First-principles data

| Formula | Symmetry | Method | Mixing energy relative to Fe3ZnC and Ni3ZnC in the Pm-3m structure [meV/atom] | Hill-averaged Poisson ratio | Longitudinal sound speed in the polycrystalline material [km s⁻¹] | Polycrystalline transverse sound velocity [km s⁻¹] | Debye temperature from elastic constants [K] |
|---|---|---|---|---|---|---|---|
| Fe3Ni3Zn2C2 | Fmmm | PBEsol | 6.215 | 0.302 | 6.669 | 3.550 | 543.5 |